First-principles data

Formula; Symmetry; System; Functional; Result
Cu2NaKSe2; P-3m1; biaxial ε∥ = -2%, (0001) plane; r2SCAN; lowest ω_opt(Γ) (< 0 if imaginary) 51.46 1/cm
quartz-type AlAsO4; -; -; r2SCAN; lowest ω_opt(Γ) (< 0 if imaginary) 49.00 1/cm
CdHg4Se5; Imm2; -; r2SCAN; lowest ω_opt(Γ) (< 0 if imaginary) 14.91 1/cm
LuCaSe2; R-3m; -; PBEsol; "lowest ω_opt(Γ) (< 0 if imaginary) 130.2 1/cm; ab-plane electron-phonon resistivity at 300 K 20.36 μΩ-cm; c-axis resistivity due to electron-phonon scattering at 300 K 28.00 μΩ-cm; EPC constant λ 0.338; electron mean free path at 300 K 7.889 nm"